DD-PBE0 on HSE06 geometries predicts that Ni on La's site in hexagonal La2O3 (space group P-3m1) (charge -2, spin 1/2, about C1 symmetry, nucleus: La with 7 O at 2.37 to 2.72 Å and 1 Ni at 3.02 Å, 3.02 Å from the atom with the most spin) has a ∫(ρ↑ − ρ↓) dV over the atom's Voronoi cell of -0.007 electrons.

ωB97M-V/SMD//B3LYP-D4 with 12 explicit outer waters and a learned potential's vibrations gives the aqueous conversion of [Fe(C2H4NO2)(OH)(H2O)3] (octahedral, quintet, ligand bound by 1 amine N and 1 carboxyl O) to [Fe(C2H4NO2)(OH)(H2O)2] (trigonal bipyramidal, quintet, ligand bound by 1 amine N and 1 carboxyl O) (balanced by liquid water; ligand, in any protonation state: glycinate) (remark: not checked against measurements; unsure by about 10 kJ/mol) a standard-state Gibbs free energy change (25 °C) of 28.0 kJ mol⁻¹.